Simulation summary

## InGaZnO<sub>4</sub>:Sn (R3m, 11.1% substitution on the In site, [Sn] = 1.4×10²¹ cm⁻³), crystal with Ga and Zn in separate layers, periodic array of neutral dopants, at the undoped r2SCAN lattice, site symmetry m
DFT-r2SCAN results
remark: not checked against measurements; the cell's shape limits the site symmetry
mean nearest-neighbor distance of Sn: 2.104 Å
shortest nearest-neighbor distance of Sn: 2.100 Å
longest nearest-neighbor distance of Sn: 2.108 Å
displacement of Sn from the lattice site: 0.00 Å
mean nearest-neighbor distance of the replaced atom in the undoped host: 2.188 Å

## In2O3 (Ia-3) with Sn on 6.25% of the In sites (1.9×10²¹ cm⁻³), periodic array of neutral dopants, site beside 6 O, at the undoped r2SCAN lattice, site symmetry -3
DFT-r2SCAN results
remark: not checked against measurements; another form is close in energy, and other methods may prefer it
mean nearest-neighbor distance of Sn: 2.097 Å
displacement of Sn from the lattice site: 0.00 Å
mean nearest-neighbor distance of the replaced atom in the undoped host: 2.183 Å
mean linear lattice strain if the cell were freed: 0.200 %
linear lattice strain per dopant density: 1.05 Å³
calculated change in the band gap from the dopants' lattice strain alone: -0.034 eV

## C2/m β-Ga<sub>2</sub>O<sub>3</sub> with 8.33% Sn-for-Ga substitution (3.2×10²¹ dopants per cm³), periodic array of neutral dopants, site beside 6 O, at the undoped r2SCAN lattice, site symmetry m
DFT-r2SCAN results
remark: not checked against measurements
mean nearest-neighbor distance of Sn: 2.076 Å
shortest nearest-neighbor distance of Sn: 2.034 Å
longest nearest-neighbor distance of Sn: 2.125 Å
displacement of Sn from the lattice site: 0.05 Å
mean nearest-neighbor distance of the replaced atom in the undoped host: 1.998 Å
mean linear lattice strain if the cell were freed: 1.342 %

## β-phase Ga<sub>2</sub>O<sub>3</sub> (C2/m) doped on Ga sites to Sn/(Sn + Ga) = 2.5 at.% (9.5×10²⁰ Sn atoms/cm³), periodic array of neutral dopants, site beside 6 O, at the undoped r2SCAN lattice, site symmetry m
DFT-r2SCAN results
remark: not checked against measurements
mean nearest-neighbor distance of Sn: 2.063 Å
shortest nearest-neighbor distance of Sn: 2.022 Å
longest nearest-neighbor distance of Sn: 2.109 Å
displacement of Sn from the lattice site: 0.02 Å
mean nearest-neighbor distance of the replaced atom in the undoped host: 1.998 Å

## Si (Fd-3m) with Sn on 0.463% of the Si sites (2.3×10²⁰ cm⁻³), periodic array of neutral dopants, at the undoped r2SCAN lattice, site symmetry -43m
DFT-r2SCAN results
remark: not checked against measurements
mean nearest-neighbor distance of Sn: 2.532 Å
displacement of Sn from the lattice site: 0.00 Å
mean nearest-neighbor distance of the replaced atom in the undoped host: 2.357 Å

## C2/m β-Ga<sub>2</sub>O<sub>3</sub> with 4.17% Sn-for-Ga substitution (1.6×10²¹ dopants per cm³), periodic array of neutral dopants, site beside 6 O, at the undoped r2SCAN lattice, site symmetry m
DFT-r2SCAN results
remark: not checked against measurements
mean nearest-neighbor distance of Sn: 2.064 Å
shortest nearest-neighbor distance of Sn: 2.021 Å
longest nearest-neighbor distance of Sn: 2.111 Å
displacement of Sn from the lattice site: 0.02 Å
mean nearest-neighbor distance of the replaced atom in the undoped host: 1.998 Å
mean linear lattice strain if the cell were freed: 0.681 %

## tin-doped 3C-SiC (F-43m) with [Sn_Si] = 4.5×10²⁰ cm⁻³ (0.926% of that sublattice), periodic array of neutral dopants, at the undoped r2SCAN lattice, site symmetry -43m
DFT-r2SCAN results
remark: not checked against measurements
mean nearest-neighbor distance of Sn: 2.090 Å
displacement of Sn from the lattice site: 0.00 Å
mean nearest-neighbor distance of the replaced atom in the undoped host: 1.887 Å

## SiGe (F-43m) at 6.25% Sn occupancy of the Ge site (1.5×10²¹ Sn atoms per cm³), ordered alloy, periodic array of neutral dopants, at the undoped r2SCAN lattice, site symmetry -43m
DFT-r2SCAN results
remark: not checked against measurements
mean nearest-neighbor distance of Sn: 2.533 Å
displacement of Sn from the lattice site: 0.00 Å
mean nearest-neighbor distance of the replaced atom in the undoped host: 2.402 Å

## Sn-substituted 3C-SiC (F-43m) at a doping level of 3.0×10²¹ atoms/cm³ (6.25% of C lattice positions), periodic array of neutral dopants, at the undoped r2SCAN lattice, site symmetry -43m
DFT-r2SCAN results
remark: not checked against measurements
mean nearest-neighbor distance of Sn: 2.270 Å
displacement of Sn from the lattice site: 0.00 Å
mean nearest-neighbor distance of the replaced atom in the undoped host: 1.887 Å

## tin-doped silicon (Fd-3m) with a substitutional dopant concentration of 9.2×10²⁰ cm⁻³ (1.85 at.%), periodic array of neutral dopants, at the undoped r2SCAN lattice, site symmetry -43m
DFT-r2SCAN results
remark: not checked against measurements
mean nearest-neighbor distance of Sn: 2.513 Å
displacement of Sn from the lattice site: 0.00 Å
mean nearest-neighbor distance of the replaced atom in the undoped host: 2.357 Å

## GaN:Sn (P6_3mc, N_Sn = 9.2×10²⁰ cm⁻³, substitutional on 2.08% of the Ga sublattice), periodic array of neutral dopants, at the undoped r2SCAN lattice, site symmetry 3m
DFT-r2SCAN results
remark: not checked against measurements
mean nearest-neighbor distance of Sn: 2.058 Å
shortest nearest-neighbor distance of Sn: 2.055 Å
longest nearest-neighbor distance of Sn: 2.067 Å
displacement of Sn from the lattice site: 0.00 Å
mean nearest-neighbor distance of the replaced atom in the undoped host: 1.948 Å